Computed values

Cd2HgF6 (space group C2/m) / SevenNet-0+D3(BJ) (machine-learned potential) / heat of formation: -1.92 eV per atom
lithium tantalum niobium oxide (Li2TaNbO6) (space group R3, no. 146) / vdW-DF (remark: doubtful: it includes the strain energy of another functional's geometry) / heat of formation: -2.86 eV per atom
Pb2SnGeF8 (space group P4mm, no. 99) / vdW-DF (remark: doubtful: it includes the strain energy of another functional's geometry) / heat of formation: -2.39 eV per atom
titanium tungsten oxide (TiWO5) (space group Pmc2_1, no. 26) / revTPSS (remark: doubtful: it includes the strain energy of another functional's geometry) / heat of formation: -2.18 eV per atom
molybdenum palladium germanide (MoPdGe) (space group P-62m, no. 189) / GGA-PBEsol (remark: doubtful: it includes the strain energy of another functional's geometry) / heat of formation: -0.15 eV per atom
GaAlNP (space group P3m1, no. 156) / PET-OMat-S (machine-learned potential) / heat of formation: -0.51 eV per atom
yttrium scandium indium nitride (YSc2In3N6) (space group Cm, no. 8) / PW91 (remark: doubtful: it includes the strain energy of another functional's geometry) / heat of formation: -0.74 eV per atom
Al2SeS (space group P-6m2, no. 187) / PBE+D3(BJ) / heat of formation: -0.78 eV per atom
Ti2SiC (space group P-6m2) / GGA-PBEsol / heat of formation: -0.57 eV per atom
hafnium vanadium oxide (HfVO4) (space group I4_1md, no. 109) / r²SCAN (remark: doubtful: it includes the strain energy of another functional's geometry) / heat of formation: -3.20 eV per atom
indium gallium aluminum phosphide (InGa2Al2P5) (space group R3m, no. 160) / GGA-PBE / heat of formation: -0.47 eV per atom
lanthanum zirconium silicide (LaZr3Si4) (space group Pm, no. 6) / GGA-PBEsol (remark: doubtful: it includes the strain energy of another functional's geometry) / heat of formation: -0.83 eV per atom
TiMo (space group Cmmm) / WC / heat of formation: -0.09 eV per atom
SiGa (space group I-4m2) / GGA-PBEsol / heat of formation: 0.20 eV per atom
KPbIClBr (space group Pmmm, no. 47) / LDA / heat of formation: -1.34 eV per atom
TiGe2TaO6 (space group P4/mmm, no. 123) / LAK (remark: doubtful: it includes the strain energy of another functional's geometry) / heat of formation: -2.11 eV per atom
tantalum niobium nitride (TaNbN2) (space group Pmma, no. 51) / r²SCAN+SOC / heat of formation: -1.28 eV per atom
Nb3MoO8 (space group Cmmm) / LDA (remark: doubtful) / heat of formation: -2.82 eV per atom
theta-TaN (space group P-6m2) / AM05 (remark: doubtful: it includes the strain energy of another functional's geometry) / heat of formation: -1.24 eV per atom; vs observed: TaN (hexagonal): formation enthalpy -251 kJ/mol (298 K)
thallium bismuth chromium oxide (TlBiCr2O6) (space group Pmm2, no. 25) / r²SCAN / heat of formation: -1.64 eV per atom
cesium barium silicide (Cs2BaSi4) (space group Ima2, no. 46) / LDA (remark: doubtful: it includes the strain energy of another functional's geometry) / heat of formation: -0.14 eV per atom
ruthenium cobalt nickel germanide (RuCoNiGe6) (space group P3m1, no. 156) / MACE-MPA-0 (machine-learned potential) / heat of formation: -0.13 eV per atom
indium gallium selenide (In3GaSe4) (space group P3m1, no. 156) / PET-OMAD-S+D3(BJ) (machine-learned potential) / heat of formation: -0.43 eV per atom
Li16Sb2N8O (space group R-3, no. 148) / TPSS (remark: doubtful: it includes the strain energy of another functional's geometry) / heat of formation: -0.62 eV per atom
GeSi3O8 (space group P3m1, no. 156) / SevenNet-l3i5 (machine-learned potential) / heat of formation: -2.46 eV per atom
barium mercury cobalt oxide (Ba2HgCoO4) (space group P4/mmm, no. 123) / optB88-vdW (remark: doubtful: it includes the strain energy of another functional's geometry) / heat of formation: -2.07 eV per atom
CoNiAl2 intermetallic (space group Pmc2_1, no. 26) / GGA-PBE (remark: doubtful: it includes the strain energy of another functional's geometry) / heat of formation: -0.45 eV per atom
titanium vanadium molybdenum nitride (Ti2V3MoN6) (space group P3m1, no. 156) / MACE-MPA-0 (machine-learned potential) / heat of formation: -1.13 eV per atom
magnesium cadmium zinc oxide (MgCdZnO3) (space group Cm, no. 8) / GGA-PBE / heat of formation: -1.68 eV per atom
calcium lead tin oxide (CaPbSn2O6) (space group Pmm2, no. 25) / PBE+D3(BJ) / heat of formation: -1.73 eV per atom
lithium indium sulfide (LiInS2) (space group Pmmm, no. 47) / PBE+D3(BJ) (remark: doubtful: it includes the strain energy of another functional's geometry) / heat of formation: -0.69 eV per atom
In2SbAs (space group Pmm2, no. 25) / GGA-PBEsol (remark: doubtful: it includes the strain energy of another functional's geometry) / heat of formation: -0.11 eV per atom